DFT results

- MoO₉ReW in P2/m, No. 10: PET-OMat-S (machine-learned potential) lowest optical phonon at the zone centre (negative if imaginary) -117.8 cm⁻¹